Calculated properties

short-circuited capacitor of tetragonal P4mm PbTiO3 (001) between a SrO-terminated SrRuO3(001) bottom electrode and a Pd(001) top electrode, 17 cation planes thick, ending in TiO2, cubic perovskite SrRuO3 and fcc Pd strained to fit the film, abrupt single-domain model, at the bottom electrode by RPBE on r2SCAN+rVV10 geometries (remark: the same calculation in r2SCAN+rVV10 missed its lab check; sensitive to spin; a band edge is near the Fermi level in r2SCAN+rVV10, so carriers may spill into the film; carriers spilled into the film in r2SCAN+rVV10, so barriers and fields reflect a pinned band edge, not the interface; includes any change in the interface's bonding) → change in the electron barrier on polarization switching (pointing away from the electrode minus toward it) 1.52 eV
ferroelectric Pca2_1 ZrO2(001) film sandwiched between W(110) electrodes under short-circuit conditions, 8 cation planes thick, bcc W strained to fit the film, abrupt single-domain model, polarization counted from cubic fluorite, with 1/2 O removed for each outermost cation at its top interface, at the bottom electrode by PBEsol with a finer k-mesh on r2SCAN+rVV10 geometries (remark: the same calculation in r2SCAN+rVV10 missed its lab check; includes any change in the interface's bonding) → change in the electron barrier on polarization switching (pointing away from the electrode minus toward it) -0.36 eV
Pt(111)/w-Al0.67Sc0.33N(0001)/Pt(111) capacitor in short circuit, 8 cation planes thick, ordered alloy with zigzag chains of the rarer cation, fcc Pt strained to fit the film, abrupt single-domain model, with Sc in place of all the outermost cations at its top interface, at the bottom electrode by r2SCAN+rVV10 (remark: this method missed its lab check; includes any change in the interface's bonding) → change in the electron barrier on polarization switching (pointing away from the electrode minus toward it) -0.15 eV, effective screening length -0.006 Å
ferroelectric Pca2_1 ZrO2(001) film sandwiched between Au(111) electrodes under short-circuit conditions, 8 cation planes thick, fcc Au strained to fit the film, abrupt single-domain model, polarization counted from cubic fluorite by LDA on r2SCAN+rVV10 geometries (remark: the same calculation in r2SCAN+rVV10 missed its lab check; an electrode reconstructed; includes any change in the interface's bonding) → change in the electron barrier on polarization switching (pointing away from the electrode minus toward it) -0.16 eV
(001)-oriented polar orthorhombic ZrO2 (space group Pca2_1) between short-circuited tungsten-terminated WN(0001) electrodes, 8 cation planes thick, NiAs-type WN strained to fit the film, abrupt single-domain model, polarization counted from cubic fluorite by spin-polarized r2SCAN+rVV10 on geometries relaxed without spin (remark: the same calculation in r2SCAN+rVV10 missed its lab check; the electrode is strained by up to 6.8%; includes any change in the interface's bonding) → change in the electron barrier on polarization switching (pointing away from the electrode minus toward it) -0.17 eV
(001)-oriented polar orthorhombic Hf0.5Zr0.5O2 (space group Pca2_1) between short-circuited titanium-terminated TiN(111) electrodes, 8 cation planes thick, ordered alloy, rock-salt TiN strained to fit the film, abrupt single-domain model, polarization counted from cubic fluorite, with 1/6 O added for each outermost cation at its top interface, at the top electrode by LDA on r2SCAN+rVV10 geometries (remark: the same calculation in r2SCAN+rVV10 missed its lab check; sensitive to spin; includes any change in the interface's bonding) → change in the electron barrier on polarization switching (pointing away from the electrode minus toward it) 0.12 eV
Rh(111)/Pca2_1-Hf0.5Zr0.5O2(111)/Rh(111) junction in short circuit, 6 cation planes thick, ordered alloy, fcc Rh strained to fit the film, abrupt single-domain model, polarization counted from cubic fluorite, with 1/2 F added for each outermost cation at its top interface, at the top electrode by RPBE on r2SCAN+rVV10 geometries (remark: the same calculation in r2SCAN+rVV10 missed its lab check; rough, as the potential in the film isn't linear; includes any change in the interface's bonding) → change in the electron barrier on polarization switching (pointing away from the electrode minus toward it) -0.37 eV
a shorted capacitor of polar (Pca21) Hf0.5Zr0.5O2 (111) between Re(0001) electrodes, 6 cation planes thick, ordered alloy, hcp Re strained to fit the film, abrupt single-domain model, polarization counted from cubic fluorite by PBEsol on r2SCAN+rVV10 geometries (remark: the same calculation in r2SCAN+rVV10 missed its lab check; includes any change in the interface's bonding) → change in the electron barrier on polarization switching (pointing away from the electrode minus toward it) -0.14 eV
ferroelectric Pca2_1 HfO2(001) film sandwiched between Mo(110) electrodes under short-circuit conditions, 8 cation planes thick, bcc Mo strained to fit the film, abrupt single-domain model, polarization counted from cubic fluorite, with 1/2 O removed and 1/2 N added for each outermost cation at its top interface, at the top electrode by r2SCAN+rVV10 (remark: this method missed its lab check; includes any change in the interface's bonding) → change in the electron barrier on polarization switching (pointing away from the electrode minus toward it) 0.57 eV, effective screening length 0.047 Å
ferroelectric Pca2_1 Hf0.5Zr0.5O2(001) film sandwiched between Nb(110) electrodes under short-circuit conditions, 8 cation planes thick, ordered alloy, bcc Nb strained to fit the film, abrupt single-domain model, polarization counted from cubic fluorite by r2SCAN+rVV10 (remark: this method missed its lab check; includes any change in the interface's bonding) → change in the electron barrier on polarization switching (pointing away from the electrode minus toward it) 0.06 eV, effective screening length 0.005 Å
Mo(110)/w-Al0.67Sc0.33N(0001)/Mo(110) capacitor in short circuit, 8 cation planes thick, ordered alloy with zigzag chains of the rarer cation, bcc Mo strained to fit the film, abrupt single-domain model, with 1/3 N removed and 1/3 O added for each outermost cation at its top interface, at the bottom electrode by LDA on r2SCAN+rVV10 geometries (remark: the same calculation in r2SCAN+rVV10 missed its lab check; includes any change in the interface's bonding) → change in the electron barrier on polarization switching (pointing away from the electrode minus toward it) -0.37 eV
(001)-oriented polar orthorhombic Hf0.5Zr0.5O2 (space group Pca2_1) between short-circuited tantalum-terminated TaC(111) electrodes, 8 cation planes thick, ordered alloy, rock-salt TaC strained to fit the film, abrupt single-domain model, polarization counted from cubic fluorite by RPBE on r2SCAN+rVV10 geometries (remark: the same calculation in r2SCAN+rVV10 missed its lab check; includes any change in the interface's bonding) → change in the electron barrier on polarization switching (pointing away from the electrode minus toward it) -0.74 eV
tetragonal (P4mm) PbZr0.5Ti0.5O3(001) sandwiched between short-circuited Au(001) electrodes, 17 cation planes thick, ending in (Zr,Ti)O2, ordered alloy, fcc Au strained to fit the film, abrupt single-domain model by r2SCAN+rVV10 (remark: this method missed its lab check; sensitive to the k-mesh; includes any change in the interface's bonding) → change in the electron barrier on polarization switching (pointing away from the electrode minus toward it) 1.22 eV, effective screening length 0.073 Å
ferroelectric Pca2_1 Hf0.5Zr0.5O2(001) film sandwiched between Mo(110) electrodes under short-circuit conditions, 8 cation planes thick, ordered alloy, bcc Mo strained to fit the film, abrupt single-domain model, polarization counted from cubic fluorite, with W in place of all the outermost cations and 1 O added for each outermost cation at its top interface, at the bottom electrode by TASK on r2SCAN+rVV10 geometries (remark: the same calculation in r2SCAN+rVV10 missed its lab check; includes any change in the interface's bonding) → change in the electron barrier on polarization switching (pointing away from the electrode minus toward it) 0.16 eV
a shorted capacitor of polar (Pca21) Hf0.5Zr0.5O2 (001) between W(110) electrodes, 8 cation planes thick, ordered alloy, bcc W strained to fit the film, abrupt single-domain model, polarization counted from cubic fluorite, with Nb in place of all the outermost cations and 1/2 O added for each outermost cation at its top interface, at the bottom electrode by r2SCAN+rVV10 (remark: this method missed its lab check; includes any change in the interface's bonding) → change in the electron barrier on polarization switching (pointing away from the electrode minus toward it) -0.51 eV, effective screening length -0.040 Å
ferroelectric Pca2_1 ZrO2(001) film sandwiched between Mo(110) electrodes under short-circuit conditions, 8 cation planes thick, bcc Mo strained to fit the film, abrupt single-domain model, polarization counted from cubic fluorite, with 1/2 N added for each outermost cation at its top interface, at the top electrode by PBEsol with a finer k-mesh on r2SCAN+rVV10 geometries (remark: the same calculation in r2SCAN+rVV10 missed its lab check; includes any change in the interface's bonding) → change in the electron barrier on polarization switching (pointing away from the electrode minus toward it) 0.58 eV
capacitor stack at 0 V (film: wurtzite ZnO (0001), both electrodes: Re (0001)), 8 cation planes thick, hcp Re strained to fit the film, single domain by PBEsol with a finer k-mesh on r2SCAN+rVV10 geometries (remark: the same calculation in r2SCAN+rVV10 missed its lab check; an interface reacted; a band edge is near the Fermi level in r2SCAN+rVV10, so carriers may spill into the film; includes any change in the interface's bonding) → change in the electron barrier on polarization switching (pointing away from the electrode minus toward it) -0.72 eV
a shorted capacitor of polar (Pca21) Hf0.5Zr0.5O2 (001) on Ti-ended TiN(111) and under Ta-ended TaN(111), 8 cation planes thick, ordered alloy, rock-salt TiN and rock-salt TaN strained to fit the film, abrupt single-domain model, polarization counted from cubic fluorite, at the top electrode by LDA on r2SCAN+rVV10 geometries (remark: the same calculation in r2SCAN+rVV10 missed its lab check; an electrode reconstructed; includes any change in the interface's bonding) → change in the electron barrier on polarization switching (pointing away from the electrode minus toward it) -0.73 eV
ferroelectric Pca2_1 ZrO2(001) film sandwiched between Nb(110) electrodes under short-circuit conditions, 8 cation planes thick, bcc Nb strained to fit the film, abrupt single-domain model, polarization counted from cubic fluorite by PBEsol with a finer k-mesh on r2SCAN+rVV10 geometries (remark: the same calculation in r2SCAN+rVV10 missed its lab check; includes any change in the interface's bonding) → change in the electron barrier on polarization switching (pointing away from the electrode minus toward it) 0.17 eV
a shorted capacitor of polar (Pca21) Hf0.5Zr0.5O2 (111) between Ru(0001) electrodes, 6 cation planes thick, ordered alloy, hcp Ru strained to fit the film, single domain, polarization counted from cubic fluorite, with Ga in place of all the outermost cations and 1/2 O removed for each outermost cation at its top interface, at the top electrode by PBEsol with a finer k-mesh on r2SCAN+rVV10 geometries (remark: the same calculation in r2SCAN+rVV10 missed its lab check; an interface reacted; includes any change in the interface's bonding) → change in the electron barrier on polarization switching (pointing away from the electrode minus toward it) -0.47 eV
shorted capacitor of polar (Pca21) ZrO2 (001) on Ti-ended TiN(111) and under Mo(110), 8 cation planes thick, rock-salt TiN and bcc Mo strained to fit the film, abrupt single-domain model, polarization counted from cubic fluorite, at the bottom electrode by PBEsol with a finer k-mesh on r2SCAN+rVV10 geometries (remark: the same calculation in r2SCAN+rVV10 missed its lab check; a band edge is near the Fermi level in r2SCAN+rVV10, so carriers may spill into the film; electrons in the film probably pin an interface's barrier; includes any change in the interface's bonding) → change in the electron barrier on polarization switching (pointing away from the electrode minus toward it) 0.53 eV
wurtzite Al0.67Sc0.33N(0001) film sandwiched between Ti-terminated TiN(111) electrodes under short-circuit conditions, 8 cation planes thick, ordered alloy with zigzag chains of the rarer cation, rock-salt TiN strained to fit the film, abrupt single-domain model, with Nb in place of the metal of the electrode's first plane at its top interface, at the bottom electrode by RPBE on r2SCAN+rVV10 geometries (remark: the same calculation in r2SCAN+rVV10 missed its lab check; the electrode is strained by up to 5.6%; includes any change in the interface's bonding) → change in the electron barrier on polarization switching (pointing away from the electrode minus toward it) -1.00 eV
a shorted capacitor of tetragonal (P4mm) PbZr0.5Ti0.5O3 (001) between Ni(001) electrodes, 17 cation planes thick, ending in (Zr,Ti)O2, ordered alloy, fcc Ni strained to fit the film, abrupt single-domain model by LDA on r2SCAN+rVV10 geometries (remark: the same calculation in r2SCAN+rVV10 missed its lab check; carriers spilled into the film in r2SCAN+rVV10, so barriers and fields reflect a pinned band edge, not the interface; includes any change in the interface's bonding) → change in the electron barrier on polarization switching (pointing away from the electrode minus toward it) 1.41 eV
ferroelectric Pca2_1 HfO2(001) film sandwiched between W(110) electrodes under short-circuit conditions, 8 cation planes thick, bcc W strained to fit the film, abrupt single-domain model, polarization counted from cubic fluorite, with 1/2 O added for each outermost cation at its top interface, at the top electrode by PBEsol with a finer k-mesh on r2SCAN+rVV10 geometries (remark: the same calculation in r2SCAN+rVV10 missed its lab check; includes any change in the interface's bonding) → change in the electron barrier on polarization switching (pointing away from the electrode minus toward it) -0.18 eV
capacitor stack at 0 V (film: wurtzite Zn0.67Mg0.33O (0001), both electrodes: Re (0001)), 8 cation planes thick, ordered alloy with zigzag chains of the rarer cation, hcp Re strained to fit the film, single domain by LDA on r2SCAN+rVV10 geometries (remark: the same calculation in r2SCAN+rVV10 missed its lab check; an interface reacted; a band edge is near the Fermi level in r2SCAN+rVV10, so carriers may spill into the film; includes any change in the interface's bonding) → change in the electron barrier on polarization switching (pointing away from the electrode minus toward it) -0.77 eV